Formula, Symmetry, Functional, Result, observed
NTa, #187, DFT (r2SCAN), density 15.07 g/cm³; energy above competing phases 35 meV/atom; cohesive energy 7.70 eV/atom; states at Fermi level 0.05 per eV per atom, "NTa (hexagonal, P-62m): cohesive energy = 7.8 eV per atom (atomization enthalpy at 298 K, thermochemical cycle); NTa (ε, hexagonal, P-62m): density = 13800 kg/m³"
N₂Re, #127, DFT (r2SCAN), bulk modulus 415 GPa, -
CsPaSe₃, #194, HSEsol, theoretical band gap 1.43 eV, -
MnN₄VZn₃, #4, DFT (r2SCAN), formation energy -0.43 eV/atom, -
C₃IrZn₄, #2, DFT (r2SCAN), density 8.10 g/cm³; energy above competing phases 68 meV/atom; cohesive energy 4.57 eV/atom; states at Fermi level 0.15 per eV per atom, -
AlInO₅Sn, #10, r²SCAN+rVV10, volume 11.2 Å³/atom, -
O₄SiV₂, #227, r²SCANh, formation energy -2.81 eV/atom, -
CsZnSb, P63/mmc, r²SCAN+rVV10, bulk modulus 29 GPa, -
PdPt9, P4/m, DFT (r2SCAN), shear modulus 58 GPa; Young's modulus 161 GPa, -
Au₃MoP₂, #36, r²SCAN+rVV10, formation energy -0.11 eV/atom, -
O₄ScY, #2, DFT (r2SCAN), formation energy -3.16 eV/atom, -
MnZn2As2, Ibam, r²SCAN+DMFT at 600 K with a fixed double counting, "magnetic ions' share of the states at the poorer edge of the gap by DMFT, taken as 0 if there is no gap or a wide band sets it 0.00 %; mean lasting moment of the Mn atoms by DMFT 4.07 μB", -
Se₅SnWZn, #2, r²SCAN+rVV10, density 6.67 g/cm³; energy above competing phases 38 meV/atom; cohesive energy 3.95 eV/atom; states at Fermi level 0.13 per eV per atom, -
Bi₂O₂₁S₆, #2, r²SCAN+rVV10, density 4.16 g/cm³; energy above competing phases -39 meV/atom; cohesive energy 4.29 eV/atom, -
Ge2ON2, C2/c, DFT (r2SCAN), net magnetic moment 0.00 μB/atom, -
GaKO₂, #146, DFT (r2SCAN), net magnetic moment 0.00 μB/atom, -